YAuTe2 in R-3m by PET-OMat-S (machine-learned potential) -> volume 38.1 Å³/atom
MgTe in Fm3̄m by MVS -> calculated smallest direct gap 3.358 eV; vs experiment: MgTe (zincblende, F-43m): band gap 3.4 eV (direct, low temperature)
AuMg₃Zn₂ in Amm2 by DFT-PBEsol -> density of states within about 0.4 eV of the Fermi level 0.249 states/eV per atom
Li₂AgPSe₂S₂ in Fmm2 by r2SCAN+D4 -> mean electronic relative permittivity 5.433, long-wavelength refractive index (mean over directions) 2.331
BaGa₃Al in I4mm by DFT-HSE06 -> formation energy -0.44 eV/atom
YSc2GaN4 in Pm by r2SCAN+SOC -> calculated smallest direct gap 2.220 eV
NiCuAl in Cmcm by DFT-HSE06 -> bulk modulus 154 GPa
HgZn4SSe4 in R3m by r2SCAN+SOC -> hole mass (harmonic mean over directions) 0.258 m_e
FeZn in Pm3̄m by DFT-r2SCAN -> density of states within about 0.2 eV of the Fermi level 0.528 states/eV per atom, mean Fermi velocity 5.371 10⁵ m/s, spin polarisation near the Fermi level -50.09 %, largest spin moment on one atom 2.930 μB
Ca₃SeC₃ in Cmmm, +1.5% uniaxial strain along [010], other dimensions held by DFT-HSE06 -> mean distance to the nearest neighbour 2.010 Å, shortest distance from Se to its first shell of neighbours 2.775 Å, longest distance from Se to its first shell of neighbours 3.008 Å
LiCd₂GaO₄ in I4̄2m, on the lattice of LiZn2GaO4 by MACE-MPA-0 (machine-learned potential) (remark: without LO-TO splitting) -> highest zone-center phonon frequency 673 cm-1
Zr₂VMoGa₂ in P4̄m2 by DFT-HSE06 -> lowest optical phonon at the zone centre (negative if imaginary) 116.5 cm⁻¹